{"formula": "monoclinic hafnium dioxide", "sg": "P21/c, no. 14", "case": "tungsten–vacancy defect pair (WHf–VO), charge state +2, S = 1, O site with 3 Hf neighbors at 2.08 Å on average, approximate C1 symmetry", "xc": "r²SCAN on HSE06 geometries", "total net spin on hafnium atoms [electrons]": 0.16, "total net spin on oxygen atoms [electrons]": 0.52, "total net spin on tungsten atoms [electrons]": 1.33}
{"formula": "HZO", "sg": "Pc, no. 7", "case": "tantalum–vacancy defect pair (TaHf–VO), polar orthorhombic phase, alternating Hf/Zr (001) layers, charge state -2, S = 1/2, O site coordinated by 1 Hf and 2 Zr (average distance 2.11 Å), approximately C1 symmetry", "xc": "r²SCAN on HSE06 geometries", "total net spin on hafnium atoms [electrons]": 0.00, "total net spin on oxygen atoms [electrons]": 0.21, "total net spin on tantalum atoms [electrons]": 0.59, "total net spin on zirconium atoms [electrons]": 0.20}